Calculated properties

crystal	space group	method	remark	total magnetic moment per atom [μB/atom]	lab value
TaWSi<sub>4</sub>	P4/mmm	r²SCAN	-	0.00	-
RhSn<sub>4</sub>	I4<sub>1</sub>/acd	r²SCAN	-	0.00	-
V<sub>4</sub>Mo<sub>3</sub>Al	P4/mmm	GGA-PBEsol	-	0.00	-
Mn<sub>3</sub>O<sub>4</sub>	I4<sub>1</sub>/amd	r²SCAN	-	0.00	saturation moment per atom 0.264 μB (body-centred tetragonal, 0 K)
Ni4Ga3Si	R3	r²SCAN	-	0.00	-
AlSb	F-43m	r2SCANh	-	0.00	-
fergusonite SmNbO<sub>4</sub>	-	r²SCAN	4f moments left out	0.00	-
Ti<sub>4</sub>CuAg	P4/mmm	r²SCAN	-	0.00	-